{"formula": "monoclinic SiSSe", "sg": "P21/c", "xc": "r2SCAN+D3(BJ)", "remark": "doubtful", "mean electron mass [m_e]": 0.63}
{"formula": "cubic BaSnF6", "sg": "Fm-3m", "case": "(111)-plane biaxial strain: +1.6%, cell clamped out of plane", "xc": "LDA", "mean electron mass [m_e]": 0.73}
{"formula": "C3I3N3", "sg": "R-3c", "xc": "HSE06+D3", "mean electron mass [m_e]": 1.38}
{"formula": "rhombohedral BaSrRhGe", "sg": "R3m", "case": "-3% isotropic strain within the (0001) plane", "xc": "SG4", "density of states within about 0.2 eV of the Fermi level [states/eV per atom]": 1.032, "energy relative to the unstrained cell [meV/atom]": 18.55, "mean in-plane stress, positive in tension [GPa]": -3.058}
{"formula": "Pt4Ag3Sn", "sg": "I4/mmm", "xc": "r2SCAN", "remark": "doubtful: the k-mesh, or the interpolation on it, may be too coarse", "density of states within about 0.2 eV of the Fermi level [states/eV per atom]": 0.328}
{"formula": "monoclinic Ca2N2Br", "sg": "C2/c", "case": "+1% isotropic strain within the (010) plane", "xc": "HSE06", "calculated band gap [eV]": 0.00}
{"formula": "tetragonal SrIr2Si2", "sg": "I4/mmm", "case": "-1.5% [100] uniaxial strain", "xc": "r2SCAN", "lattice constant c [Å]": 10.52, "density [g/cm³]": 9.856, "mean distance to the nearest neighbour [Å]": 2.551, "shortest distance from Ir to its first shell of neighbours [Å]": 2.381, "longest distance from Ir to its first shell of neighbours [Å]": 2.407, "mean transverse strain [%]": 0.472}
{"formula": "tetragonal V4CrTe4", "sg": "I4/m", "xc": "r2SCAN", "lattice constant a [Å]": 9.597, "lattice constant c [Å]": 4.019, "density [g/cm³]": 6.874, "mean distance to the nearest neighbour [Å]": 2.578}
{"formula": "WMoO6", "case": "sheet, +2% biaxial strain in its plane", "xc": "r2SCAN", "remark": "doubtful", "electron affinity [eV]": 7.37}
{"formula": "monoclinic CaV2O6", "sg": "C2/m", "case": "+1.2% isotropic strain within the (001) plane", "xc": "DD-r2SCANH", "calculated smallest direct gap [eV]": 5.511}
{"formula": "orthorhombic Cu2CdSiTe4", "sg": "Ama2", "case": "under +6.75% shear between [100] and [010]", "xc": "r2SCAN", "remark": "doubtful", "mean electron mass [m_e]": 0.27}
{"formula": "orthorhombic IrIn2", "sg": "Fddd", "case": "-1.5% isotropic strain within the (001) plane", "xc": "r2SCAN", "longest distance from In to its first shell of neighbours [Å]": 3.134, "strain normal to the (001) plane [%]": 1.219}
{"formula": "tetragonal CoZr4N5", "sg": "I4/m", "case": "opposite spins on successive (001) layers", "xc": "PBEsol", "calculated band gap [eV]": 0.00}
{"formula": "hexagonal Pb5Se4Te", "sg": "P-6m2", "xc": "r2SCAN", "mean electron mass [m_e]": 0.24}
{"formula": "monoclinic Hg6S5Te", "sg": "C2", "xc": "PET-OMat-S+D3(BJ) (machine-learned potential)", "lowest optical phonon at the zone centre (negative if imaginary) [cm⁻¹]": 13.27}
{"formula": "tetragonal AgCd2InSe4", "sg": "I-42m", "xc": "GW (G0W0@PBE)", "calculated band gap [eV]": 0.83}
{"formula": "MoCo2Ti", "sg": "I-4m2", "case": "at 10 GPa", "xc": "WC", "density of states within about 0.2 eV of the Fermi level [states/eV per atom]": 1.025, "mean Fermi velocity [10⁵ m/s]": 2.618}
{"formula": "orthorhombic MoIrCu2Al2", "sg": "Fmm2", "xc": "PBEsol", "density of states within about 0.2 eV of the Fermi level [states/eV per atom]": 0.567}
{"formula": "BaMg2Si2O7", "sg": "C2/c", "case": "-1% uniaxial strain along [100]", "xc": "PBEsol", "static permittivity": 9.9}
{"formula": "monoclinic Sn3Ge5S8", "sg": "Cm", "case": "Cm configuration, 38% heteroatomic pairs", "xc": "r2SCAN", "remark": "doubtful: it includes the strain energy of another functional's geometry", "energy of formation [eV/atom]": -0.23}
{"formula": "rhombohedral NiPbCl6", "sg": "R-3", "xc": "HSE06", "calculated band gap [eV]": 1.28}
{"formula": "ZnY2Cu2", "sg": "P4/mbm", "xc": "r2SCAN+D3(BJ)", "energy of formation [eV/atom]": -0.26}
{"formula": "tetragonal CH4N2Se", "sg": "P-421m", "case": "+2% isotropic strain within the (001) plane", "xc": "DD-r2SCANH", "calculated band gap [eV]": 6.43}
{"formula": "monoclinic InAl3P2SbAs", "sg": "Cm", "case": "+1% isotropic strain within the (100) plane", "xc": "r2SCAN", "mean electron mass [m_e]": 0.17}